Calculated properties

compound  symmetry  system  functional  remark  result
LaSeI  Pnma, #62  -  MACE-MPA-0 (machine-learned potential)  doubtful: the result may have an error that comes from the set-up or the analysis  volume 45.3 Å³ per atom
SrNiSe3  P6_3mc, #186  -  DFT (LDA)  -  density of states within about 0.2 eV of the Fermi level 0.760 states/eV per atom
CoAu2CuIn2  P3m1, #156  -  PBEsol+DMFT  -  computed band gap 0.00 eV
Ca3LuNP2  Immm, #71  -  HSEsol  -  computed smallest direct gap 1.462 eV
KBaP  F-43m, #216  -  HSE06+BSE  -  binding energy of the lowest direct exciton 0.410 eV
SnInO4  I-4m2  -  DFT-r2SCAN  -  energy of formation -1.40 eV per atom
P2Se3  P-3m1  -  PBEsol+D3(BJ)  -  bulk modulus 61 GPa
CsAuSe2  P4/mbm, #127  pressurized to 2 GPa  DFT-HSE06  -  lattice constant a 8.118 Å; lattice constant c 3.719 Å; density 6.609 g/cm³; mean distance to the nearest neighbour 2.764 Å; shortest distance from Au to its first shell of neighbours 2.472 Å; longest distance from Au to its first shell of neighbours 2.472 Å